DFT results

compound; system; functional; remark; ΔE_ads (negative means binding) [eV]
tetramethylethylenediamine adsorbed on bare Cu(111); adsorbed as the whole molecule, 0.67 per square nanometre; rev-vdW-DF2; the same calculation in r2SCAN+rVV10 missed its lab check; -1.23
HfI4 adsorbed on α-quartz SiO2(0001) with 9.7 geminal silanols per nm²; coverage 0.70 per nm², intact; HSE06-D3//r²SCAN+rVV10; the same calculation in r2SCAN+rVV10 missed its lab check; -1.10